Computed values

Al1 B1 Ga4 N6 (No. 146) by r2SCAN+rVV10 → mean electron mass 0.26 m_e
Ag1 Ca1 Cl1 Te1 (No. 166) by LDA → mean electron mass 0.23 m_e